Computed values

formula & space group & method & ΔEf [eV atom⁻¹] \\
\hline
YNiGe & Pnma & PBE & -0.81 \\